Calculated properties

At the r2SCAN+rVV10 level, the reaction O-Si(NCO)3* + NH3 → O-Si(NCO)2(NH2)* + HNCO (co-reactant's ligand exchange; following O-H* + Si(NCO)4 → O-Si(NCO)3* + HNCO; the grafted Si is bonded to one O of the surface) on α-cristobalite SiO2(101) at a hydroxyl coverage of 4.9 nm⁻² (one OH per silanol Si) (calculated in a cell of 1.63 square nanometers) (remark: other bonds change too; the reference surface relaxed to a lower form) shows a ZPE(TS) − ZPE(adsorbed reactants) of -0.07 eV, a ΔZPE‡ relative to the separated reactants of 0.10 eV and a zero-point energy correction to the reaction energy (separated reactants to separated products) of -0.01 eV.

At the r2SCAN on HSE06 geometries level, the Sn_{Hf}–Lu_{Hf} pair in monoclinic hafnia (charge +1, spin 1, about C1 symmetry, nucleus: O with 1 Sn at 2.01 Å, 1 Hf at 2.10 Å, 1 O at 2.26 Å and 1 Lu at 2.38 Å, 2.98 Å from the atom with the most spin) (remark: in a test radical the isotropic part was over 25% off the all-electron value) shows a ¹⁷O A_iso of -27.2 MHz and an electron–nuclear dipolar coupling constant T for ¹⁷O (A∥ = A_iso + 2T) of -26.9 MHz.